Computed values

crystal & case & method & remark & E$_{a}$ from the adsorbed reactant [eV] \\
\hline
reaction Ni(CH2CHCH2)(Cp)* → Ni(Cp)* + CH2CHCH2* on Si-terminated NiSi2(111) precovered with 5.2 I per nm² & 1.15 nm² surface supercell & RPBE//rev-vdW-DF2 & the reactant is unbound in this method, so this means little & 0.71 \\